transition-state theory on r²SCAN+rVV10 predicts that the reaction [C2H5S]* + Ru(EtCp)2 → EtCp* + [C2H5S]Ru(EtCp) (Ru(EtCp)2 = bis(ethylcyclopentadienyl)ruthenium) at a full inhibitor layer of ethanethiol (bound by EtSH → C2H5S* + ½ H2; 6.1 per nm²) on clean Cu(111) surface (1.48 nm² cell, gas at 10 Pa) (remark: not checked against measurements; a higher saddle may lie on the way; a surface atom is drawn up, over an unknown barrier; an inhibitor lifts off the surface, over an unknown barrier; from a constrained structure, not a true saddle; with estimated vibrations) has a Arrhenius activation energy of the reaction from the adsorbed state (250 °C) of 4.11 eV, a log10 of the prefactor of the reaction from the adsorbed state in s⁻¹ (250 °C) of 13.9, a log10 of the rate constant of the reaction from the adsorbed state in s⁻¹ (250 °C) of -25.7 and a log10 of the reaction probability per collision (250 °C) of -42.7.

ωB97M-V//ωB97X-D3(BJ) gives dissociative electron attachment to gas-phase WO2F2 yielding WOF2⁻ + O (remark: not checked against measurements) a thermochemical threshold energy at 0 K of 5.34 eV.

scalar-relativistic PBE0 predicts that a two-atom system of uncharged Cl and Cu in free space (lowest electronic state found, relative to the separate atoms) (remark: not checked against measurements) has an interaction energy (0.2 Å apart) of 9314.3 eV, an interaction energy (0.25 Å apart) of 5807.6 eV, an interaction energy (0.3 Å apart) of 3756.4 eV, an interaction energy (0.35 Å apart) of 2515.3 eV, an interaction energy (0.4 Å apart) of 1753.3 eV and an interaction energy (0.45 Å apart) of 1270.4 eV.

DFT (r2SCAN) predicts that an O atom (bonded to 2 In and 1 Ga; to 3 In and 1 Zn without the defect; 2.13 Å from the defect) at an O vacancy (charge +2; the missing O was bonded to 2 In, 1 Ga and 1 Zn; nearest metals Ga at 1.7 Å, Zn at 2.1 Å, In at 2.4 Å, In at 2.5 Å and In at 3.5 Å) in amorphous In-Ga-Zn oxide (In:Ga:Zn = 2:3:1) (remark: such values missed their lab check; a learned potential made the glass; includes a lasting rearrangement of the glass) has a quadrupole coupling C_Q of ¹⁷O of 2.80 MHz and a field-gradient asymmetry η of 0.57.

DFT-PBEsol gives a random distribution of interstitial oxygen in tantalum metal (Ta) (Im-3m) (12.0 per 100 lattice sites) a density of 16.6 g/cm³ and a volume change from the perfect crystal with as many sites (uncertain by 0.5 points or more) of 4.6 %.

RPBE//rev-vdW-DF2 predicts that the reaction Nb(CH3NCH2)(N(CH3)2)4* → Nb(N(CH3)2)4* + CH3NCH2* on Si-terminated NbSi2(10-12) (remark: this method puts whole depositions too far uphill) has a reaction energy (each species adsorbed separately) of -1.20 eV.

harmonic transition-state theory on optB88-vdW//rev-vdW-DF2 gives the reaction TiNI2* + H* → TiNI* + HI* on N/Ti-terminated TiN(100) (remark: the same calculation in rev-vdW-DF2 missed its lab check on barriers; only an estimate, as no saddle converged) a log10 of the forward rate constant in s⁻¹ (200 °C, per site at unit coverages) of -10.7, a log10 of the forward rate constant in s⁻¹ (300 °C, per site at unit coverages) of -6.2 and a log10 of the forward rate constant in s⁻¹ (400 °C, per site at unit coverages) of -3.1.

r²SCAN+rVV10 gives the reaction O-H* + RuO4 → O-RuO3(OH)* at a full inhibitor layer of methanesulfonic acid (bound by MeSO3H + OH* → CH3SO3* + H2O; 3.4 per nm²), less one molecule per cell, on a-SiO2 slab with 4.1 surface OH per nm² (1.45 nm² cell) (remark: one patch of a glass that a learned potential made; the slab has a lower form) a Bader charge of the reacting H atom at the transition state of 0.66 e and a Bader charge of the reacting Ru atom at the transition state of 2.44 e.

DFT (r2SCAN) gives molybdenum mononitride (MoN) (Pnma) a formation energy of -0.51 eV/atom. In experiments on MoN (phase not stated), the formation enthalpy is -17 kcal/mol.

DFT (r2SCAN) gives a Zn atom (neighbours O at 1.90, 1.93 and 2.01 Å; nearest metal Zn at 2.75 Å; 1.76 Å from the defect) at an O vacancy (charge +1; the missing O was bonded to 1 In and 2 Zn; nearest metals Zn at 1.8 Å, In at 1.9 Å, Zn at 1.9 Å, Zn at 2.9 Å and In at 3.0 Å) in amorphous In-Ga-Zn oxide (In:Ga:Zn = 1:1:4) (remark: not checked against measurements; a learned potential made the glass; the isotropic part lacks core polarization; this form is never the stable one in HSE06) an isotropic ⁶⁷Zn hyperfine coupling of 82.0 MHz, a principal ⁶⁷Zn hyperfine value (smallest in size) of 73.0 MHz, a principal ⁶⁷Zn hyperfine value (middle in size) of 75.0 MHz and a principal ⁶⁷Zn hyperfine value (largest in size) of 98.0 MHz.

harmonic transition-state theory on RPBE//rev-vdW-DF2 predicts that the loss of one H atom from adsorbed CH3CH(CH3)CH3 to the Hf/N-terminated HfN(100) surface, leaving CH3C(CH3)CH3* and H* (remark: the program warned about an electronic state; the reactant is unbound in this method, so this means little) has a log10 of the forward rate constant in s⁻¹ (200 °C) of -4.3, a log10 of the forward rate constant in s⁻¹ (300 °C) of -1.4 and a log10 of the forward rate constant in s⁻¹ (400 °C) of 0.6.

r²SCAN ΔSCF on r²SCAN+rVV10 geometries predicts that an F atom (in C4F6, which has no bond to the surface; bonded to C; F-C 1.35 Å; one of 4 alike) of reacted octafluorocyclobutane (split into C4F6 (with no bond to the surface) and 2 × F (on Si)) on Si(100)-p(2×2) (clean, buckled dimers) (coverage 0.85 per nm²) (remark: not checked against measurements; other products may be lower) has a core-level F 1s binding-energy shift (relative to F bonded to C in gaseous C4F8) of -1.60 eV, an initial-state part of the F 1s shift (relative to F bonded to C in gaseous C4F8) of -0.47 eV and a final-state (screening) part of the F 1s shift (relative to F bonded to C in gaseous C4F8) of -1.13 eV.

HSE06 on r²SCAN geometries gives an O atom (bonded to 1 In, 1 Ga and 1 Zn; 2.99 Å from the defect) at interstitial H (charge +1; as a hydroxyl; nearest metals Ga at 2.4 Å, Ga at 2.4 Å, Ga at 2.7 Å, Ga at 2.8 Å and Ga at 3.2 Å) in amorphous In-Ga-Zn oxide (In:Ga:Zn = 1:2:1) (remark: such values missed their lab check; a learned potential made the glass; includes a lasting rearrangement of the glass) a quadrupole coupling C_Q of ¹⁷O of 5.88 MHz.

DFT (r2SCAN) gives a Ga atom (bonded to 4 O; 2.66 Å from the defect) at an O vacancy holding one H (charge -1; as H on metal; the missing O was bonded to 3 In and 1 Zn; nearest metals Zn at 1.7 Å, In at 2.0 Å, In at 2.3 Å, In at 2.3 Å and Zn at 3.0 Å) in InGaZnO4 in the amorphous phase (remark: such values missed their lab check; a learned potential made the glass; it may ionize in a larger cell; metals trap two of the electrons, and in HSE06 such forms are almost never as stable as charge +1) a quadrupole coupling C_Q of ⁷¹Ga of -18.0 MHz and a field-gradient asymmetry η of 0.55.

DFT (r2SCAN) gives a Zn atom (bonded to 5 O at 1.96 to 2.35 Å) in amorphous In-Ga-Zn oxide (In:Ga:Zn = 1:3:6) (defect-free, quenched sample 2) (remark: such values missed their lab check; a learned potential made the glass; the sign means little, as η is near 1) a quadrupole coupling C_Q of ⁶⁷Zn of -16.9 MHz and a field-gradient asymmetry η of 0.95.

DFT (r2SCAN) gives a complex of C on the N site and Li on the Al site (C_N–Li_Al) in w-aluminum nitride (in its lowest form at each charge) (remark: not checked against measurements) a relaxation volume (charge -2, Fermi level at the valence band top) of 7.5 Å³, a relaxation volume (charge -2, Fermi level at the conduction band bottom) of -6.0 Å³, a slope of the formation energy with tensile biaxial strain in the (001) plane (charge -2, Fermi level at the valence band top) of -436 meV/% and a slope of the formation energy with tensile strain under uniaxial stress along [100] (charge -2, Fermi level at the valence band top) of -156 meV/%.